When InLiO [P4/mmm] (-1.6% biaxial strain in the (110) plane) is calculated with PET-MAD-S 1.6 (machine-learned potential), the energy difference ΔE with respect to the unstrained lattice is 5.729 meV atom⁻¹ and the mean in-plane normal stress in the tension-positive convention is -1.502 GPa.

We ran SevenNet-l3i5 (machine-learned potential) on cubic CsO$_{4}$Cl [F$\bar{4}$3m, cubic] (+1.2% biaxial strain in the (111) plane) and found that its energy difference ΔE with respect to the unstrained lattice is 0.287 meV atom⁻¹ and its mean in-plane normal stress in the tension-positive convention is 0.170 GPa.

We ran PET-MAD-S 1.6 (machine-learned potential) on monoclinic InAlScYN$_{4}$ [Cm, monoclinic] (+2.4% uniaxial strain along [001]) and found that its energy difference ΔE with respect to the unstrained lattice is 3.356 meV atom⁻¹ and its uniaxial stress (+ tensile, − compressive) is 3.725 GPa.

When orthorhombic TiO$_{2}$ [Pnma, orthorhombic] (+1.5% biaxial strain in the (001) plane) is calculated with PBE, the energy difference ΔE with respect to the unstrained lattice is 0.570 meV atom⁻¹ and the mean in-plane normal stress in the tension-positive convention is 0.570 GPa.